First-principles data

Formula & Space group & Case & Method & Result \\
\hline
Ba$_2$Os$_2$Cu$_4$P$_5$ & I4/mmm & (001) slab & r2SCAN & surface energy σ 0.74 J/m² \\
BaMgGa & P4/nmm & - & r2SCAN & compression modulus 27 GPa \\
MgInI$_3$ & Cmcm & - & r2SCAN & ΔE$_f$ -0.93 eV per atom \\
AlSbO3 & R-3 & - & vdW-DF3-opt2 & net magnetization 0.00 μ_B/atom \\
Mg3WN4 & Pmn21 & - & HSE06 & atomic volume 12.9 A^3/atom \\
Zn$_2$Ga$_2$S$_5$ & P1 & - & r2SCAN & ΔE$_f$ -0.87 eV per atom \\
AgUO$_2$(BO$_3$) & Pbcm & - & HSE06 & calculated minimum direct energy gap 3.17 eV; calculated band gap with SOC 2.90 eV \\
SrPd$_2$Ge$_2$ & I4/mmm & - & r2SCAN & modulus of rigidity (G) 35 GPa; Young's modulus E 92 GPa \\
NbRh$_4$Te & I4/mmm & - & r2SCAN & atomic volume 18.0 A^3/atom \\
ZnGa$_2$SnP$_4$ & I$\bar{4}$ & - & HSE06 & calculated minimum direct energy gap 1.89 eV \\
Y$_2$AgAlO$_5$ & P$\bar{6}$m2 & (11$\bar{2}$0) slab & r2SCAN & surface energy σ 0.96 J/m² \\
LaInTiO$_5$ & Pnma & - & r2SCAN & modulus of rigidity (G) 50 GPa; Young's modulus E 133 GPa \\
YTeCl & Pnma & - & r2SCAN & calculated band gap 2.44 eV \\
HfCo$_{15}$Ga$_{16}$ & Fm$\bar{3}$m & (100) slab & r2SCAN & surface energy σ 1.86 J/m² \\
Nb$_2$Mo$_2$MnBeAlSi & Fmmm & - & r2SCAN & atomic volume 14.4 A^3/atom \\
Ca$_2$Pd$_2$Sb & Immm & (211) slab, sites: 2 & the study of adsorption in the RPA (on RPBE's orbitals and structures) & RPA site-preference energy of CO (top minus best other site) -0.08 eV \\